Simulation summary

The reaction Si-O + HCl → Si-Cl + H-O of one molecule with one Si-O bond in organosilicate glass (SiCOH) with CH2 as a quarter of its bridges (modelled as Si32C16O48H32) (at one 1.62 Å bond picked as typical, with the attacked Si bonded to 4 O, and the leaving O to 2 Si at an angle of 144° to the bond) was studied in transition-state theory on r2SCAN+rVV10 (remark: not checked against measurements; the glass is a bond-switching model; may be several orders of magnitude too high; the attacked bond doesn't fully break; no tunnelling or back reaction), where its log10 of the rate constant in s⁻¹ from the pre-reaction complex at 25 °C equals -18.9 and its log10 of the reaction rate per bond in s⁻¹ at 25 °C, in equilibrium with the gas at 1 bar equals -20.6.
the gas-phase reaction Al(CH3CH(CH2)CH3)2Cp → AlH(CH3CH(CH2)CH3)Cp + CH3C(CH2)CH3 was studied in transition-state theory on ωB97M-V//PBE0-D3(BJ) with Lindemann falloff (remark: this method missed its lab check on main-group rates), where its lg(k/s⁻¹) at 300 °C in 100 Pa of N2 equals 0.4.
The reaction Si-O + H2O → Si-OH + H-O of one molecule with one Si-O bond in amorphous-phase Na2Si2O5 (at a representative 1.63 Å Si–O bond, with the attacked Si coordinated by 4 O, and the leaving O by 2 Si and 1 Na at 117° and 122° to that bond) was studied in transition-state theory on r2SCAN+rVV10 (remark: not checked against measurements; a learned potential made the glass; other bonds change too; may be several orders of magnitude too high; the search is unsure in glasses with a metal; the highest of 2 saddles; includes the molecule's move from another atom, where it may react more easily; rough, as the saddle's unstable mode wasn't resolved; a higher saddle may lie on the way; no tunnelling or back reaction), where its log10 of the rate constant in s⁻¹ from the pre-reaction complex at 25 °C equals -23.6.
The reaction Si-C + HF → Si-F + H-C of one molecule with one Si-C bond in hydrogenated a-SiC containing 42 atom % H (Si40C44H60 supercell) (attack at Si in 4-fold C coordination, breaking a typical 1.92 Å bond to C, which has 2 H and 2 Si nearest neighbors and bond angles of 103°, 109° and 120° with that bond) was studied in transition-state theory on r2SCAN+rVV10 (remark: not checked against measurements; the glass is a bond-switching model; may be several orders of magnitude too high; the highest of 2 saddles; no tunnelling or back reaction), where its log10 of the rate constant in s⁻¹ from the pre-reaction complex at 25 °C equals -13.3 and its log10 of the reaction rate per bond in s⁻¹ at 25 °C, in equilibrium with the gas at 1 bar equals -28.4.
the gas-phase reaction SiI3N(C(CH3)(NCH(CH3)2))(CH(CH3)2) → CH3CH(CH3)NC(CH3)NC(CH3)CH3 + SiHI3 was studied in transition-state theory on CCSD(T)//PBE0-D3(BJ) with Lindemann falloff (remark: the same calculation in ωB97M-V missed its lab check on main-group rates), where its lg(k/s⁻¹) at 300 °C in 100 Pa of N2 equals -6.5.
Within RPBE + harmonic transition-state theory on rescaled rev-vdW-DF2 geometries and vibrations, near-surface diffusion of N deeper into Al/Sc-terminated Al3Sc(111) (weakest-bound atom of a 4.6 atoms/nm² N adlayer (4 per supercell), from its preferred adsorption site to its preferred subsurface site in the top 2.15 Å, others still adsorbed) (remark: not checked against measurements) is found to have a base-10 logarithm of the rate constant in s⁻¹ at 200 °C of 4.2, a base-10 logarithm of the rate constant in s⁻¹ at 300 °C of 5.7 and a base-10 logarithm of the rate constant in s⁻¹ at 400 °C of 6.8.
Within BEEF-vdW + harmonic transition-state theory on rescaled rev-vdW-DF2 geometries and vibrations, oxygen ingress at the (111) face of rhodium (1.8 × 10¹⁴ O atoms/cm², migration from the most favorable site no deeper than 2.15 Å to the most favorable one 2.15–4.3 Å deep) is found to have a base-10 logarithm of the rate constant in s⁻¹ at 200 °C of -8.9, a base-10 logarithm of the rate constant in s⁻¹ at 300 °C of -5.0 and a base-10 logarithm of the rate constant in s⁻¹ at 400 °C of -2.3.
Within r2SCAN+rVV10 + harmonic transition-state theory on rescaled rev-vdW-DF2 geometries and vibrations, near-surface diffusion of N deeper into Ni/Si-terminated NiSi(111) (axes b < a < c, the most weakly bound atom of an adsorbed layer of 5.2 N atoms/nm² (4 per cell), with the others left on the surface, from its most stable site up to 2.15 Å deep to that 2.15 to 4.3 Å deep) (remark: not checked against measurements; the layer reconstructs the surface, and other reconstructions may be lower) is found to have a base-10 logarithm of the rate constant in s⁻¹ at 200 °C of -2.3, a base-10 logarithm of the rate constant in s⁻¹ at 300 °C of 0.4 and a base-10 logarithm of the rate constant in s⁻¹ at 400 °C of 2.3.
Within r2SCAN+rVV10 + harmonic transition-state theory on rescaled rev-vdW-DF2 geometries and vibrations, N out-diffusion at the Ru(0001) surface (adsorbate density 10.5 N nm⁻² (6/cell), subsurface-to-surface path of the weakest-bound atom between its lowest-energy sites, initial depth up to 2.15 Å, remaining adsorbates on the surface) (remark: not checked against measurements) is found to have a base-10 logarithm of the rate constant in s⁻¹ at 200 °C of -1.7, a base-10 logarithm of the rate constant in s⁻¹ at 300 °C of 0.9 and a base-10 logarithm of the rate constant in s⁻¹ at 400 °C of 2.7.
outward diffusion of O at the Cu(110) surface (1.8 O atoms/nm², from its most stable site up to 2.15 Å deep to that on the surface) was studied in RPBE + harmonic transition-state theory on rescaled rev-vdW-DF2 geometries and vibrations, where its base-10 logarithm of the rate constant in s⁻¹ at 200 °C equals 8.8, its base-10 logarithm of the rate constant in s⁻¹ at 300 °C equals 9.5 and its base-10 logarithm of the rate constant in s⁻¹ at 400 °C equals 10.0.
Within transition-state theory on CCSD(T)//PBE0-D3(BJ) with Lindemann falloff, the gas-phase reaction EtCpH → cyclo[C(CHCH3)CHCHCHCH] + H2 (EtCpH: 1-ethylcyclopentadiene) (remark: the same calculation in ωB97M-V missed its lab check on main-group rates) is found to have a lg(k/s⁻¹) at 300 °C in 100 Pa of N2 of -23.8.
Within transition-state theory on CCSD(T)//PBE0-D3(BJ) with Lindemann falloff, the gas-phase reaction SiI3N(CH3)2 → CH3NCH2 + SiHI3 (remark: the same calculation in ωB97M-V missed its lab check on main-group rates) is found to have a lg(k/s⁻¹) at 300 °C in 100 Pa of N2 of -14.1.
The reaction Mg-O + H2O → Mg-OH + H-O of one molecule with one Mg-O bond in amorphous MgAl2O4 (at one 2.2 Å bond picked as typical, with the attacked Mg bonded to 5 O, and the leaving O to 2 Al and 2 Mg at angles of 90°, 95° and 106° to the bond) was studied in transition-state theory on r2SCAN+rVV10 (remark: not checked against measurements; a learned potential made the glass; other bonds change too; the search is unsure in glasses with a metal; no tunnelling or back reaction), where its log10 of the rate constant in s⁻¹ from the pre-reaction complex at 400 °C equals 11.1, its log10 of the reaction rate per bond in s⁻¹ at 400 °C, in equilibrium with the gas at 1 bar equals -4.9, its log10 of the rate constant in s⁻¹ from the pre-reaction complex at 900 °C equals 12.0 and its log10 of the reaction rate per bond in s⁻¹ at 900 °C, in equilibrium with the gas at 1 bar equals -1.0.
Within transition-state theory on ωB97M-V//PBE0-D3(BJ) with Lindemann falloff, the gas-phase reaction cyclo[C(CH2CH3)(SiH3)CHCHCHCH] → cyclo[C(CHCH3)CHCHCHCH] + SiH4 (remark: this method missed its lab check on main-group rates) is found to have a lg(k/s⁻¹) at 300 °C in 100 Pa of N2 of -12.7.
outdiffusion of carbon at the CoSi2(111) surface with Si termination (2.0 C atoms/nm², from the lowest-energy site at a depth of 2.58–5.16 Å to the lowest-energy site within 2.58 Å below the surface) was studied in BEEF-vdW + harmonic transition-state theory on rescaled rev-vdW-DF2 geometries and vibrations (remark: not checked against measurements; the thin clean slab is slightly more stable with its upper planes slid; a whole plane shifted sideways, so it may depend on the slab's size; metastable, as a structure with a displaced host atom lies lower; the saddle leads to a state with a displaced host atom), where its base-10 logarithm of the rate constant in s⁻¹ at 200 °C equals 7.0, its base-10 logarithm of the rate constant in s⁻¹ at 300 °C equals 8.1 and its base-10 logarithm of the rate constant in s⁻¹ at 400 °C equals 8.9.
the gas-phase reaction SiH4 → SiH2 + H2 was studied in transition-state theory on CCSD(T)//PBE0-D3(BJ) with Lindemann falloff (remark: the same calculation in ωB97M-V missed its lab check on main-group rates), where its lg(k/s⁻¹) at 300 °C in 100 Pa of N2 equals -9.8.
Within BEEF-vdW + harmonic transition-state theory on rescaled rev-vdW-DF2 geometries and vibrations, C out-diffusion at the Pd(111) surface (1.7 C atoms/nm², from the lowest-energy site at a depth of 2.15–4.3 Å to the lowest-energy site within 2.15 Å below the surface) is found to have a base-10 logarithm of the rate constant in s⁻¹ at 200 °C of -0.8, a base-10 logarithm of the rate constant in s⁻¹ at 300 °C of 1.6 and a base-10 logarithm of the rate constant in s⁻¹ at 400 °C of 3.3.
C out-diffusion at the Ir(111) surface (1.7 C atoms/nm², from the most stable subsurface site within 2.15 Å of the surface to the most stable surface site) was studied in r2SCAN+rVV10 + harmonic transition-state theory on rescaled rev-vdW-DF2 geometries and vibrations, where its base-10 logarithm of the rate constant in s⁻¹ at 200 °C equals 9.6, its base-10 logarithm of the rate constant in s⁻¹ at 300 °C equals 10.1 and its base-10 logarithm of the rate constant in s⁻¹ at 400 °C equals 10.6.
Within transition-state theory on CCSD(T)//PBE0-D3(BJ) with Lindemann falloff, the gas-phase reaction CF2CCHC(CF2)OH → CF2CCCCF2 + H2O (remark: the same calculation in ωB97M-V missed its lab check on main-group rates) is found to have a lg(k/s⁻¹) at 300 °C in 100 Pa of N2 of -17.8.
outward diffusion of N at the ferromagnetic Co(0001) surface (2.1 N atoms/nm², from its most stable site 2.15 to 4.3 Å deep to that up to 2.15 Å deep) was studied in RPBE + harmonic transition-state theory on rescaled rev-vdW-DF2 geometries and vibrations, where its base-10 logarithm of the rate constant in s⁻¹ at 200 °C equals -1.8, its base-10 logarithm of the rate constant in s⁻¹ at 300 °C equals 0.8 and its base-10 logarithm of the rate constant in s⁻¹ at 400 °C equals 2.6.
The reaction Si-O + H2O → Si-OH + H-O of one molecule with one Si-O bond in amorphous-phase Zn2SiO4 (at a representative 1.62 Å Si–O bond, with the attacked Si coordinated by 4 O, and the leaving O by 1 Si and 2 Zn at 120° and 141° to that bond) was studied in transition-state theory on r2SCAN+rVV10 (remark: not checked against measurements; a learned potential made the glass; other bonds change too; may be several orders of magnitude too high; the search is unsure in glasses with a metal; the highest of 2 saddles; includes the molecule's move from another atom, where it may react more easily; rough, as the saddle's unstable mode wasn't resolved; the attacked bond doesn't fully break; no tunnelling or back reaction), where its log10 of the rate constant in s⁻¹ from the pre-reaction complex at 25 °C equals 5.0.
Within transition-state theory on r2SCAN+rVV10, the reaction Hf-O + HF → Hf-F + H-O of one molecule with one Hf-O bond in amorphous Hf2Si2O5N2 (at one 1.89 Å bond picked as typical, with the attacked Hf bonded to 3 O and 2 N, and the leaving O to 1 Si and 1 Hf at an angle of 157° to the bond) (remark: not checked against measurements; a learned potential made the glass; may be several orders of magnitude too high; the search is unsure in glasses with a metal; the attacked bond doesn't fully break; no tunnelling or back reaction) is found to have a log10 of the rate constant in s⁻¹ from the pre-reaction complex at 25 °C of -3.8 and a log10 of the reaction rate per bond in s⁻¹ at 25 °C, in equilibrium with the gas at 1 bar of -3.8.
The reaction Si-O + H2O → Si-OH + H-O of one molecule with one Si-O bond in porous organosilicate glass (SiCOH) with two methyl groups to three Si (modelled as Si27C18O45H54) (at one 1.63 Å bond picked as typical, with the attacked Si bonded to 3 O and 1 C, and the leaving O to 2 Si at an angle of 134° to the bond) was studied in transition-state theory on r2SCAN+rVV10 (remark: not checked against measurements; the glass is a bond-switching model; may be several orders of magnitude too high; no tunnelling or back reaction), where its log10 of the rate constant in s⁻¹ from the pre-reaction complex at 25 °C equals -15.8 and its log10 of the reaction rate per bond in s⁻¹ at 25 °C, in equilibrium with the gas at 1 bar equals -16.7.
Within transition-state theory on r2SCAN+rVV10, the reaction P-O + HF → P-F + H-O of one molecule with one P-O bond in phosphosilicate glass (PSG) with P:Si = 1:8 (Si32P4O74 model) (single representative site, bond length 1.56 Å, bond angle 143° at the leaving O, nearest neighbors 4 O for the attacked P and 1 P and 1 Si for the leaving O) (remark: not checked against measurements; the glass is a bond-switching model; other bonds change too; may be several orders of magnitude too high; the highest of 3 saddles; the H passes by way of another atom; a higher saddle may lie on the way; no tunnelling or back reaction) is found to have a log10 of the rate constant in s⁻¹ from the pre-reaction complex at 25 °C of -12.9 and a log10 of the reaction rate per bond in s⁻¹ at 25 °C, in equilibrium with the gas at 1 bar of -12.9.